HSE06 run on wurtzite AlN in P63mc, Sc on Al's site next to interstitial H, charge 0, spin 1/2, about Cs symmetry, nucleus: Sc with 1 H at 2.03 Å and 4 N at 2.05 to 2.11 Å, part of the defect, 2.03 Å from the atom with the most spin (remark: transition-metal guests' couplings missed their lab check; this charge is never the stable one) finished: smallest-magnitude principal value of the ⁴⁵Sc hyperfine tensor = 7.42 MHz, ⁴⁵Sc A-tensor principal component of intermediate magnitude = -29.0 MHz, ⁴⁵Sc A-tensor principal component of largest magnitude = -29.4 MHz, ⁴⁵Sc contact hyperfine coupling due to core spin polarization = -4.35 MHz